* hexagonal W4NiGaC2 (P-6m2): MS1 (remark: doubtful: the average over energy may be far from the value at the Fermi level itself, and can even change the other way) N(E) within ~0.2 eV of EF 0.631 states/eV per atom
* RhCu4Al5 (P4/m): HSE06 hybrid DFT N(E) within ~0.2 eV of EF 0.200 states/eV per atom
* trigonal Lu3Ag2Al (P-3m1): GAM N(E) within ~0.2 eV of EF 0.729 states/eV per atom
* Ge2S3Te (Pm), on the lattice of Hf2S3Te: HSE06+D3(BJ) N(E) within ~0.2 eV of EF 0.176 states/eV per atom